Computed values

According to strained cells' levels (r²SCAN, without spin-orbit coupling), Cu2ZnSiSe2S2 (C2) has a holes' deformation potential of 1.4 eV.

At the strained cells' levels (r²SCAN, without spin-orbit coupling) level, ordered Mg$_{0.75}$Zn$_{0.25}$Se (Pmn2$_{1}$) (temperature: 900, bands: hse06, carriers: holes, doping: 19) shows a holes' deformation potential of 2.0 eV.